Calculated properties

Q: What does RPBE ΔSCF on r²SCAN+rVV10 geometries give for a surface Ti atom (bonded to H and 5 N; 0.1 Å above the adsorbate-free surface's top heavy atom) beside adsorbed atomic H on clean (100) surface of TiN (coverage 0.86 per nm²) (remark: its lab check passed, but had no case like this; its calibration, in a metal, may not carry over)?
A: The core-level Ti 2p3/2 binding energy (from the Fermi level, calibrated to one measured line) is 454.94 eV.

Q: What does PBEsol ΔSCF on r²SCAN+rVV10 geometries give for a surface Ti atom (bonded to 8 Si, and to C of the adsorbate; level with the adsorbate-free surface's top heavy atom) beside reacted GaEt3 (split into C4H10Ga (on Si and Ti) and C2H5 (on Si and Ti)) on bare C54-TiSi2(001) (coverage 0.64 per nm²) (remark: its lab check passed, but had no case like this; the thin slab distorts; the surface is metastable, as it has a lower form; its calibration, in a metal, may not carry over; other products may be lower)?
A: The core-level Ti 2p3/2 binding energy (from the Fermi level, calibrated to one measured line) is 453.73 eV.